First-principles data

## Al (Fm-3m), B migration by the interstitial mechanism, path: the lowest for long-range travel
RPBE results
remark: the same calculation in PBEsol missed its lab check
lowest eigenvalue of the saddle-point elastic dipole tensor relative to the orientation-averaged ground state (positive for lattice expansion): -3.0 eV
intermediate principal value of the saddle-point elastic dipole tensor relative to the orientation-averaged ground state (positive = expansive): 0.1 eV
highest principal value of the activation elastic dipole tensor (saddle point minus orientation-averaged ground state, positive for expansion): 9.7 eV

## alpha-quartz SiO₂, diffusion of interstitial beryllium, path: the lowest for long-range travel along one line, charge +2
DFT (PBEsol) results
remark: not checked against measurements
lowest eigenvalue of the saddle-point elastic dipole tensor relative to the orientation-averaged ground state (positive for lattice expansion): -2.5 eV
intermediate principal value of the saddle-point elastic dipole tensor relative to the orientation-averaged ground state (positive = expansive): -0.2 eV
highest principal value of the activation elastic dipole tensor (saddle point minus orientation-averaged ground state, positive for expansion): 0.3 eV

## wurtzite ZnO (P63mc), C migration by the interstitial mechanism, path: the lowest for long-range travel within one plane, charge +2
r2SCAN meta-GGA results
remark: a rival form or path lies close; not checked against measurements
lowest eigenvalue of the saddle-point elastic dipole tensor relative to the orientation-averaged ground state (positive for lattice expansion): -7.4 eV
intermediate principal value of the saddle-point elastic dipole tensor relative to the orientation-averaged ground state (positive = expansive): -0.8 eV
highest principal value of the activation elastic dipole tensor (saddle point minus orientation-averaged ground state, positive for expansion): 1.3 eV

## monoclinic ZrO₂ (P2₁/c, monoclinic), vacancy-mediated tantalum diffusion on the zirconium sublattice, path: the lowest for long-range travel along one line, charge -3
DFT (PBEsol) results
remark: a rival form or path lies close; not checked against measurements
lowest eigenvalue of the saddle-point elastic dipole tensor relative to the orientation-averaged ground state (positive for lattice expansion): -16.7 eV
intermediate principal value of the saddle-point elastic dipole tensor relative to the orientation-averaged ground state (positive = expansive): -1.8 eV
highest principal value of the activation elastic dipole tensor (saddle point minus orientation-averaged ground state, positive for expansion): 6.6 eV

## bcc W, vacancy-mediated aluminum diffusion on the tungsten sublattice, path: the lowest for long-range travel
r2SCAN meta-GGA results
remark: the same calculation in PBEsol missed its lab check
lowest eigenvalue of the saddle-point elastic dipole tensor relative to the orientation-averaged ground state (positive for lattice expansion): -3.8 eV
intermediate principal value of the saddle-point elastic dipole tensor relative to the orientation-averaged ground state (positive = expansive): 3.9 eV
highest principal value of the activation elastic dipole tensor (saddle point minus orientation-averaged ground state, positive for expansion): 5.8 eV

## diamond cubic Si (Fd-3m), Te migration by the vacancy mechanism, path: the lowest for long-range travel, on Si's site, paired with a vacancy of Si, charge 0
HSE06 hybrid DFT results
remark: a change of spin could lower the barrier; the same calculation in r2SCAN missed its lab check
lowest eigenvalue of the saddle-point elastic dipole tensor relative to the orientation-averaged ground state (positive for lattice expansion): -13.9 eV
intermediate principal value of the saddle-point elastic dipole tensor relative to the orientation-averaged ground state (positive = expansive): -4.4 eV
highest principal value of the activation elastic dipole tensor (saddle point minus orientation-averaged ground state, positive for expansion): 0.7 eV

## A-type La₂O₃, diffusion of interstitial ruthenium, path: the lowest for long-range travel within one plane, charge +1
r2SCAN meta-GGA results
remark: the supercell may bias an open shell's anisotropy; not checked against measurements
lowest eigenvalue of the saddle-point elastic dipole tensor relative to the orientation-averaged ground state (positive for lattice expansion): 4.2 eV
intermediate principal value of the saddle-point elastic dipole tensor relative to the orientation-averaged ground state (positive = expansive): 7.9 eV
highest principal value of the activation elastic dipole tensor (saddle point minus orientation-averaged ground state, positive for expansion): 18.9 eV

## wurtzite GaN (P6₃mc, hexagonal), diffusion of interstitial chlorine, path: the lowest for long-range travel, charge +1
HSE06 hybrid DFT results
remark: a rival form or path lies close; not checked against measurements
lowest eigenvalue of the saddle-point elastic dipole tensor relative to the orientation-averaged ground state (positive for lattice expansion): -10.0 eV
intermediate principal value of the saddle-point elastic dipole tensor relative to the orientation-averaged ground state (positive = expansive): 1.0 eV
highest principal value of the activation elastic dipole tensor (saddle point minus orientation-averaged ground state, positive for expansion): 14.3 eV

## face-centered cubic Ir, vacancy-mediated molybdenum diffusion on the iridium sublattice, path: the lowest for long-range travel
DFT (PBEsol) results
remark: a rival form or path lies close; this method missed its lab check
lowest eigenvalue of the saddle-point elastic dipole tensor relative to the orientation-averaged ground state (positive for lattice expansion): 1.8 eV
intermediate principal value of the saddle-point elastic dipole tensor relative to the orientation-averaged ground state (positive = expansive): 2.4 eV
highest principal value of the activation elastic dipole tensor (saddle point minus orientation-averaged ground state, positive for expansion): 17.1 eV

## 2H-AlN, vacancy-mediated calcium diffusion on the aluminum sublattice, path: the lowest for long-range travel within one plane, charge -4
DFT (PBEsol) results
remark: the pair may not be bound; not checked against measurements
lowest eigenvalue of the saddle-point elastic dipole tensor relative to the orientation-averaged ground state (positive for lattice expansion): -12.0 eV
intermediate principal value of the saddle-point elastic dipole tensor relative to the orientation-averaged ground state (positive = expansive): 1.2 eV
highest principal value of the activation elastic dipole tensor (saddle point minus orientation-averaged ground state, positive for expansion): 5.6 eV

## cubic Y2O3 (Ia-3), B migration by the interstitial mechanism, path: the lowest for long-range travel, charge +3
HSE06 hybrid DFT results
remark: a rival form or path lies close; not checked against measurements
lowest eigenvalue of the saddle-point elastic dipole tensor relative to the orientation-averaged ground state (positive for lattice expansion): -10.3 eV
intermediate principal value of the saddle-point elastic dipole tensor relative to the orientation-averaged ground state (positive = expansive): 1.4 eV
highest principal value of the activation elastic dipole tensor (saddle point minus orientation-averaged ground state, positive for expansion): 2.2 eV

## zinc-blende InP (F-43m, cubic), vacancy-mediated tin diffusion on the indium sublattice, path: the lowest for long-range travel, charge -2
r2SCAN meta-GGA results
remark: this method missed its lab check
lowest eigenvalue of the saddle-point elastic dipole tensor relative to the orientation-averaged ground state (positive for lattice expansion): -2.6 eV
intermediate principal value of the saddle-point elastic dipole tensor relative to the orientation-averaged ground state (positive = expansive): -0.1 eV
highest principal value of the activation elastic dipole tensor (saddle point minus orientation-averaged ground state, positive for expansion): 5.5 eV